| compound | symmetry | case | method | result |
|---|---|---|---|---|
| cubic In3AlAs4 | P-43m, #215 | zinc at an interstitial site, ordered alloy | HSE06 | distance from the Zn atom to its nearest neighbour, As (charge +2) 2.55 Å |
| zinc-blende GaAs | - | zinc at an interstitial site | HSE06 | distance from the Zn atom to its nearest neighbour, As (charge +2) 2.50 Å; distance from the Zn atom to its nearest neighbour, As (charge +1) 2.51 Å |